DFT results

Crystal; Space group; Theory; Result
Ba4YRu3O12; Cm, monoclinic; r2SCAN; calculated least direct gap 0.40 eV
Gd3IO8; Cmcm; HSE06; "calculated least direct gap 4.08 eV; calculated band gap with spin-orbit coupling 4.08 eV"
Cu3GaV4O14; P1, triclinic; r2SCAN+U; calculated least direct gap 0.20 eV
Cs2TlV3F12; P-1, triclinic; r2SCAN+U; "calculated least direct gap 1.67 eV; calculated band gap with spin-orbit coupling 1.65 eV"
BeVSi2O6; C2/c; r2SCAN+U; calculated least direct gap 3.10 eV
Y3BiO6; R-3; GW (G₀W₀@r2SCAN); "calculated least direct gap 4.40 eV; quasiparticle weight at valence top 0.78; quasiparticle weight at conduction bottom 0.82; calculated band gap with spin-orbit coupling 3.98 eV; calculated least direct gap with spin-orbit coupling 3.98 eV"
C13H10N2O8; P-1, triclinic; HSE06; "calculated least direct gap 3.91 eV; calculated band gap with spin-orbit coupling 3.91 eV"
CuAsO4; C2/m, monoclinic; HSE06; "calculated least direct gap 2.57 eV; calculated band gap with spin-orbit coupling 2.15 eV"
CdBe2Se3; Fdd2, orthorhombic; r2SCAN; calculated least direct gap 2.91 eV
Sr3TiNb4O15; Pc; HSE06; "calculated least direct gap 4.15 eV; calculated band gap with spin-orbit coupling 3.65 eV"
C7H11CuI2N2; C2/m, monoclinic; HSE06; "calculated least direct gap 2.67 eV; calculated band gap with spin-orbit coupling 2.55 eV; calculated least direct gap with spin-orbit coupling 2.56 eV"
KTl2GaF6; Fm-3m, cubic; r2SCAN; "calculated least direct gap 5.05 eV; calculated band gap with spin-orbit coupling 4.80 eV"
BaCaMgSbAs; Cmc2_1, orthorhombic; HSE06; "calculated least direct gap 1.42 eV; calculated band gap with spin-orbit coupling 1.02 eV; calculated least direct gap with spin-orbit coupling 1.33 eV"
BaSrNH; R3m, rhombohedral; r2SCAN; calculated least direct gap 2.05 eV
Na2GaAlTe4; I-4, tetragonal; HSE06; "calculated least direct gap 2.66 eV; calculated band gap with spin-orbit coupling 2.39 eV; calculated least direct gap with spin-orbit coupling 2.49 eV"
TlPF6; R-3, rhombohedral; HSE06; "calculated least direct gap 7.42 eV; calculated band gap with spin-orbit coupling 7.03 eV; calculated least direct gap with spin-orbit coupling 7.09 eV"
SrVTeO6; P-31c; HSE06; "calculated least direct gap 3.06 eV; calculated band gap with spin-orbit coupling 3.05 eV"
Cr3O4; I4_1/amd, tetragonal; r2SCAN+U; calculated least direct gap 1.61 eV
Na2BeCl4; Pnma, orthorhombic; HSE06; "calculated least direct gap 7.00 eV; calculated band gap with spin-orbit coupling 6.99 eV"
Mg3CrHf2N6; C2/m, monoclinic; HSE06; calculated least direct gap 0.49 eV
beta-Ba2TiO4; -; GW (G₀W₀@r2SCAN); "calculated least direct gap 6.52 eV; quasiparticle weight at valence top 0.76; quasiparticle weight at conduction bottom 0.83; calculated band gap with spin-orbit coupling 6.41 eV; calculated least direct gap with spin-orbit coupling 6.52 eV"
Li4P2O7; P2_1/c, monoclinic; HSE06; "calculated least direct gap 7.81 eV; calculated band gap with spin-orbit coupling 7.74 eV"
CsAu2PS4; I222, orthorhombic; r2SCAN+rVV10; "calculated least direct gap 2.10 eV; calculated band gap with spin-orbit coupling 1.88 eV"
NaBC; P-6m2; HSE06; "calculated least direct gap 1.80 eV; calculated band gap with spin-orbit coupling 0.92 eV"